the reaction CH* → C* + H* on Co/Si-terminated CoSi(100) precovered with 15.4 Si per nm², 1.17 nm² cell by r2SCAN+rVV10//rev-vdW-DF2 (remark: the same calculation in rev-vdW-DF2 missed its lab check on clean surfaces' barriers; the surface itself rearranges; the layer rearranges into a higher form than its reference, and a lower one may exist; the slab's lower magnetic state isn't used) => reverse activation barrier from the separately adsorbed products 1.50 eV
reaction AlH(CH3)2* → AlH(CH3)* + CH3* on Al/Ni-terminated NiAl(110) precovered with 2.4 dmap per nm², 1.64 nm² cell, dmap: 1-dimethylamino-2-propoxide by r2SCAN+rVV10//rev-vdW-DF2 (remark: the same calculation in rev-vdW-DF2 missed its lab check on clean surfaces' barriers; the layer rearranges into a lower form than its reference; the layer has a lower arrangement that the search missed) => reverse activation barrier from the separately adsorbed products 1.23 eV
dissociation of adsorbed CH3CH2I into adsorbed CH3CHI and H on CH2CHCHCH2-precovered Ru(0001) (2.0 CH2CHCHCH2 per nm²), 1.02 nm² surface supercell by r2SCAN+rVV10//rev-vdW-DF2 (remark: the same calculation in rev-vdW-DF2 missed its lab check on clean surfaces' barriers; an adsorbed state may be short-lived; only an estimate, as no saddle converged; further bonds break past the saddle; the top lies below the separated reactants or products) => reverse activation barrier from the separately adsorbed products -0.92 eV
reaction AlH(CH3)2* → AlH(CH3)* + CH3* on Al/Ir-terminated IrAl(110) precovered with 9.8 F per nm², 1.02 nm² surface supercell by optB88-vdW//rev-vdW-DF2 (remark: the same calculation in rev-vdW-DF2 missed its lab check on clean surfaces' barriers; the surface itself rearranges; the layer rearranges into a higher form than its reference, and a lower one may exist; an adsorbed state may be short-lived; the layer has a lower arrangement that the search missed; the saddle has no imaginary mode on a rigid slab; the search may have missed a lower arrangement of the layer; may include a further rebuilding of the surface) => reverse activation barrier from the separately adsorbed products 0.68 eV
SiHCl3* dissociating into SiHCl2* and Cl* on Ru/Si-terminated RuSi (CsCl type) (110) precovered with 16.5 Ru per square nanometre, 0.97 nm² surface supercell by rev-vdW-DF2 (remark: this method missed its lab check on clean surfaces' barriers; the surface itself rearranges; the program warned about an electronic state; an adsorbed state may be short-lived; the saddle is mainly another motion than the bond's breaking; further bonds break past the saddle) => reverse activation barrier from the separately adsorbed products 2.66 eV
the reaction H2* + I* → HI* + H* on Al-terminated Al3Ta(110) precovered with 6.5 I per nm², 1.4 nm² cell by r2SCAN+rVV10//rev-vdW-DF2 (remark: the same calculation in rev-vdW-DF2 missed its lab check on clean surfaces' barriers; the surface itself rearranges; the layer rearranges into a lower form than its reference; the layer has a lower arrangement that the search missed; the layer rearranges into a higher form than its reference, and a lower one may exist; only an estimate, as no saddle converged) => reverse activation barrier from the separately adsorbed products 1.23 eV
the reaction AlH(CH3)2* → AlH(CH3)* + CH3* on Al-terminated RuAl(100) precovered with 22.3 Ru per nm², 1.07 nm² cell by optB88-vdW//rev-vdW-DF2 (remark: the same calculation in rev-vdW-DF2 missed its lab check on clean surfaces' barriers; a bond is so stretched that an adsorbate may be little more than its pieces; the program warned about an electronic state; the surface itself rearranges; the layer rearranges into a lower form than its reference; the layer has a lower arrangement that the search missed; the layer is metastable; further bonds break past the saddle) => reverse activation barrier from the separately adsorbed products 0.63 eV
H loss from adsorbed SiH2I2 to give SiHI2* and H* on the Ni/Si termination of NiSi(111) after preadsorption of 2.6 PF3/nm², 1.16 nm² surface supercell by rev-vdW-DF2 (remark: this method missed its lab check on clean surfaces' barriers; an adsorbed state may be short-lived; the barrier may be too high, as the path starts above the reactants' lowest state; the layer rearranges into a higher form than its reference, and a lower one may exist) => reverse activation barrier from the separately adsorbed products 2.06 eV
Si3H8* → SiH3SiH2* + SiH3* step on Si-terminated NbSi2(10-12) already holding 3.9 N(CH3)2* per nm², 1.53 nm² surface supercell by RPBE//rev-vdW-DF2 (remark: the surface itself rearranges; the layer rearranges into a higher form than its reference, and a lower one may exist; an adsorbed state may be short-lived; only an estimate, as no saddle converged) => reverse activation barrier from the separately adsorbed products 1.57 eV
SiH3CH3* → SiH2CH3* + H* on Si-terminated C54-TiSi2(111) with preadsorbed C6H6 at 1.7 nm⁻², 1.82 nm² surface supercell by optB88-vdW//rev-vdW-DF2 (remark: the same calculation in rev-vdW-DF2 missed its lab check on clean surfaces' barriers) => reverse activation barrier from the separately adsorbed products 0.38 eV
the reaction SiH3CH3* → SiH2CH3* + H* on Si-terminated tetragonal MoSi2(112) precovered with 5.6 I per nm², 1.24 nm² cell by r2SCAN+rVV10//rev-vdW-DF2 (remark: the same calculation in rev-vdW-DF2 missed its lab check on clean surfaces' barriers; the layer rearranges into a higher form than its reference, and a lower one may exist; the surface itself rearranges; the barrier may be far too high, as the path may not begin at the reactant's lowest pose; the search may have missed a lower arrangement of the layer) => reverse activation barrier from the separately adsorbed products 1.05 eV
surface reaction HCOOH* → COOH* + H* over Mo(110) in the presence of 2.3 adsorbed acac groups per nm², 1.75 nm² cell, acac: acetylacetonate by RPBE//rev-vdW-DF2 (remark: the layer has a lower arrangement that the search missed; the saddle is mainly another motion than the bond's breaking) => reverse activation barrier from the separately adsorbed products 0.55 eV